Calculated properties

- gaseous InEt, name: ethylindium: G0W0@ωB97X-D3(BJ)//ωB97X-D3(BJ) ionization energy of occupied level 1, counted from the highest, degenerate levels grouped 7.3 eV
- gaseous GeCl3(acac), name: (acetylacetonato)trichlorogermane: G0W0@ωB97X-D3(BJ)//ωB97X-D3(BJ) ionization energy of occupied level 1, counted from the highest, degenerate levels grouped 10.0 eV, ionization energy of occupied level 2, counted from the highest, degenerate levels grouped 10.7 eV, ionization energy of occupied level 3, counted from the highest, degenerate levels grouped 11.1 eV, ionization energy of occupied level 4, counted from the highest, degenerate levels grouped 11.4 eV, ionization energy of occupied level 5, counted from the highest, degenerate levels grouped 11.6 eV, ionization energy of occupied level 6, counted from the highest, degenerate levels grouped 11.9 eV
- gaseous IrF, name: iridium monofluoride: G0W0@ωB97X-D3(BJ)//ωB97X-D3(BJ) (remark: not checked against measurements) ionization energy of occupied level 1, counted from the highest, degenerate levels grouped 8.8 eV, ionization energy of occupied level 2, counted from the highest, degenerate levels grouped 9.2 eV, ionization energy of occupied level 3, counted from the highest, degenerate levels grouped 9.5 eV, ionization energy of occupied level 4, counted from the highest, degenerate levels grouped 9.7 eV, ionization energy of occupied level 5, counted from the highest, degenerate levels grouped 10.2 eV, ionization energy of occupied level 6, counted from the highest, degenerate levels grouped 10.5 eV
- gaseous MgCl(OH), name: chloro(hydroxo)magnesium: G0W0@ωB97X-D3(BJ)//ωB97X-D3(BJ) ionization energy of occupied level 1, counted from the highest, degenerate levels grouped 11.4 eV
- gaseous Zr(NEtMe)4, name: tetrakis(ethylmethylamido)zirconium (TEMAZ): G0W0@ωB97X-D3(BJ)//ωB97X-D3(BJ) (remark: not checked against measurements) ionization energy of occupied level 1, counted from the highest, degenerate levels grouped 7.6 eV, ionization energy of occupied level 2, counted from the highest, degenerate levels grouped 8.2 eV, ionization energy of occupied level 3, counted from the highest, degenerate levels grouped 10.5 eV, ionization energy of occupied level 4, counted from the highest, degenerate levels grouped 10.8 eV, ionization energy of occupied level 5, counted from the highest, degenerate levels grouped 12.2 eV, ionization energy of occupied level 6, counted from the highest, degenerate levels grouped 12.2 eV
- gaseous CFCl, name: chlorofluoromethylene: G0W0@ωB97X-D3(BJ)//ωB97X-D3(BJ) ionization energy of occupied level 1, counted from the highest, degenerate levels grouped 11.0 eV, ionization energy of occupied level 2, counted from the highest, degenerate levels grouped 13.2 eV, ionization energy of occupied level 3, counted from the highest, degenerate levels grouped 13.4 eV, ionization energy of occupied level 4, counted from the highest, degenerate levels grouped 17.3 eV, ionization energy of occupied level 5, counted from the highest, degenerate levels grouped 18.3 eV, ionization energy of occupied level 6, counted from the highest, degenerate levels grouped 18.7 eV
- gaseous PbF3, name: lead trifluoride: G0W0@ωB97X-D3(BJ)//ωB97X-D3(BJ) (remark: not checked against measurements) ionization energy of occupied level 1, counted from the highest, degenerate levels grouped 11.9 eV, ionization energy of occupied level 2, counted from the highest, degenerate levels grouped 13.9 eV, ionization energy of occupied level 3, counted from the highest, degenerate levels grouped 14.4 eV, ionization energy of occupied level 4, counted from the highest, degenerate levels grouped 14.7 eV, ionization energy of occupied level 5, counted from the highest, degenerate levels grouped 14.9 eV, ionization energy of occupied level 6, counted from the highest, degenerate levels grouped 15.7 eV
- gaseous GeF3(OH), name: trifluoro(hydroxy)germane: G0W0@ωB97X-D3(BJ)//ωB97X-D3(BJ) ionization energy of occupied level 1, counted from the highest, degenerate levels grouped 13.9 eV, ionization energy of occupied level 2, counted from the highest, degenerate levels grouped 14.7 eV, ionization energy of occupied level 3, counted from the highest, degenerate levels grouped 15.8 eV, ionization energy of occupied level 4, counted from the highest, degenerate levels grouped 16.3 eV, ionization energy of occupied level 5, counted from the highest, degenerate levels grouped 16.6 eV, ionization energy of occupied level 6, counted from the highest, degenerate levels grouped 17.8 eV
- gaseous Ru(Me-amd), name: (N,N'-dimethylacetamidinato)ruthenium: G0W0@ωB97X-D3(BJ)//ωB97X-D3(BJ) (remark: not checked against measurements; a ground state's spin is unsure) ionization energy of occupied level 1, counted from the highest, degenerate levels grouped 6.5 eV, ionization energy of occupied level 2, counted from the highest, degenerate levels grouped 6.6 eV, ionization energy of occupied level 3, counted from the highest, degenerate levels grouped 7.1 eV, ionization energy of occupied level 4, counted from the highest, degenerate levels grouped 7.3 eV, ionization energy of occupied level 5, counted from the highest, degenerate levels grouped 7.8 eV, ionization energy of occupied level 6, counted from the highest, degenerate levels grouped 8.1 eV
- gaseous BCl(NMe2)2, name: chlorobis(dimethylamino)borane: G0W0@ωB97X-D3(BJ)//ωB97X-D3(BJ) ionization energy of occupied level 1, counted from the highest, degenerate levels grouped 8.5 eV, ionization energy of occupied level 2, counted from the highest, degenerate levels grouped 9.7 eV, ionization energy of occupied level 3, counted from the highest, degenerate levels grouped 11.1 eV, ionization energy of occupied level 4, counted from the highest, degenerate levels grouped 11.8 eV, ionization energy of occupied level 5, counted from the highest, degenerate levels grouped 12.8 eV, ionization energy of occupied level 6, counted from the highest, degenerate levels grouped 13.2 eV
- gaseous W(SiMe3)F5, name: pentafluoro(trimethylsilyl)tungsten: G0W0@ωB97X-D3(BJ)//ωB97X-D3(BJ) (remark: not checked against measurements) ionization energy of occupied level 1, counted from the highest, degenerate levels grouped 9.8 eV, ionization energy of occupied level 2, counted from the highest, degenerate levels grouped 11.7 eV, ionization energy of occupied level 3, counted from the highest, degenerate levels grouped 14.1 eV, ionization energy of occupied level 4, counted from the highest, degenerate levels grouped 14.1 eV, ionization energy of occupied level 5, counted from the highest, degenerate levels grouped 14.3 eV, ionization energy of occupied level 6, counted from the highest, degenerate levels grouped 14.3 eV
- gaseous GeO(OH), name: hydroxooxogermanium: G0W0@ωB97X-D3(BJ)//ωB97X-D3(BJ) (remark: not checked against measurements) ionization energy of occupied level 1, counted from the highest, degenerate levels grouped 10.8 eV, ionization energy of occupied level 2, counted from the highest, degenerate levels grouped 11.0 eV, ionization energy of occupied level 3, counted from the highest, degenerate levels grouped 11.4 eV, ionization energy of occupied level 4, counted from the highest, degenerate levels grouped 11.9 eV, ionization energy of occupied level 5, counted from the highest, degenerate levels grouped 12.1 eV, ionization energy of occupied level 6, counted from the highest, degenerate levels grouped 12.7 eV
- gaseous CuCl(NH2), name: amidochlorocopper: G0W0@ωB97X-D3(BJ)//ωB97X-D3(BJ) (remark: not checked against measurements) ionization energy of occupied level 1, counted from the highest, degenerate levels grouped 10.2 eV, ionization energy of occupied level 2, counted from the highest, degenerate levels grouped 10.3 eV, ionization energy of occupied level 3, counted from the highest, degenerate levels grouped 10.3 eV, ionization energy of occupied level 4, counted from the highest, degenerate levels grouped 10.6 eV, ionization energy of occupied level 5, counted from the highest, degenerate levels grouped 10.9 eV, ionization energy of occupied level 6, counted from the highest, degenerate levels grouped 11.3 eV
- gaseous Rh(O)H2, name: dihydridooxorhodium: G0W0@ωB97X-D3(BJ)//ωB97X-D3(BJ) (remark: not checked against measurements) ionization energy of occupied level 1, counted from the highest, degenerate levels grouped 9.2 eV, ionization energy of occupied level 2, counted from the highest, degenerate levels grouped 9.7 eV, ionization energy of occupied level 3, counted from the highest, degenerate levels grouped 9.9 eV, ionization energy of occupied level 4, counted from the highest, degenerate levels grouped 10.8 eV, ionization energy of occupied level 5, counted from the highest, degenerate levels grouped 11.2 eV, ionization energy of occupied level 6, counted from the highest, degenerate levels grouped 12.1 eV
- gaseous MgFCl, name: chlorofluoromagnesium: G0W0@ωB97X-D3(BJ)//ωB97X-D3(BJ) ionization energy of occupied level 1, counted from the highest, degenerate levels grouped 11.9 eV
- gaseous Pt(CO)2(PH3), name: dicarbonyl(phosphine)platinum: G0W0@ωB97X-D3(BJ)//ωB97X-D3(BJ) (remark: not checked against measurements) ionization energy of occupied level 1, counted from the highest, degenerate levels grouped 8.3 eV, ionization energy of occupied level 2, counted from the highest, degenerate levels grouped 8.9 eV, ionization energy of occupied level 3, counted from the highest, degenerate levels grouped 9.1 eV, ionization energy of occupied level 4, counted from the highest, degenerate levels grouped 9.6 eV, ionization energy of occupied level 5, counted from the highest, degenerate levels grouped 10.0 eV, ionization energy of occupied level 6, counted from the highest, degenerate levels grouped 13.1 eV